Calculated properties

Within HSE06-D3(BJ)//r2SCAN+rVV10, the etch step (*N)2SiF2 + HF(g) + NH3(g) → (*N)SiF3 + *NH + NH3(g) (HF breaking the Si-N back bond, with NH3 as the proton's relay; once the site has reacted with 1 HF) on non-crystalline Si3N4 with surface concentrations [NH2] = 4.3 nm⁻² and [NH] = 4.3 nm⁻² (cleavage of the 1.75 Å bond of the Si initially coordinated by F at 1.59 and 1.61 Å and N at 1.73 and 1.75 Å, cell area 1.16 nm²) (remark: not checked against measurements; one patch of a glass that a learned potential made; one site of one small amorphous model; the surface is metastable, as it has a lower form) is found to have a pre-reaction coadsorption energy of the two molecules (negative values indicate binding) of -1.21 eV. Within HSE06-D3(BJ)//r2SCAN+rVV10 with a ωB97M-V cluster correction, the etch step (*O)SiF3 + HF(g) + H2O(g) → *OH + H2O(g) + SiF4(g) (HF breaking the last Si-O back bond, with H2O as the proton's relay; once the site has reacted with 1 HF) on low-quartz SiO2 (0001) surface capped with F at 9.7 atoms per nm² (1.44 nm² slab model) (remark: not checked against measurements) is found to have a pre-reaction coadsorption energy of the two molecules (negative values indicate binding) of -0.67 eV, an E(separated products) − E(separated reactants) of -0.07 eV, a final-state energy relative to the separated reactants (products still adsorbed) of -1.09 eV and a ΔE for desorbing both volatile reaction products of 1.02 eV. The etch step (*Si)(*SiH)2SiH + HF(g) + H2O(g) → (*Si)(*SiH)2SiF + H2(g) + H2O(g) (HF replacing H, with H2O as the proton's relay) on Si(110):H (1 H per top Si) (1.25 nm² slab model) was studied in HSE06-D3(BJ)//r2SCAN+rVV10 with a ωB97M-V cluster correction (remark: not checked against measurements), where its pre-reaction coadsorption energy of the two molecules (negative values indicate binding) equals -0.64 eV, its E(separated products) − E(separated reactants) equals -0.94 eV, its final-state energy relative to the separated reactants (products still adsorbed) equals -1.21 eV and its ΔE for desorbing both volatile reaction products equals 0.28 eV. The etch step (*Ge)2(*GeCl)GeCl + H2O(g) + H2O(g) → (*Ge)2(*GeCl)Ge(OH) + HCl(g) + H2O(g) (H2O replacing Cl, with a second H2O as the proton's relay) on Cl/Ge(100)-(2×1) with Cl-Ge-Ge-Cl dimers (1.28 nm² slab model) was studied in r2SCAN+rVV10 (remark: not checked against measurements), where its pre-reaction coadsorption energy of the two molecules (negative values indicate binding) equals -1.12 eV, its E(separated products) − E(separated reactants) equals 0.54 eV, its final-state energy relative to the separated reactants (products still adsorbed) equals -0.32 eV and its ΔE for desorbing both volatile reaction products equals 0.86 eV.